DFT results

Cl transport along the Σ7 symmetric tilt grain boundary of fcc Cu (boundary plane (321), tilt axis [-111]); DFT (PBEsol) (remark: the same calculation in r2SCAN missed its lab check); energy of substitutional Cl above the most favourable Cl configuration there 0.00 eV; energy of substitutional Cl paired with an Cu-site vacancy, relative to the lowest-energy Cl state there 0.05 eV; relative stability of the Cl interstitial/interstitialcy (energy above the lowest-energy Cl state there) 0.47 eV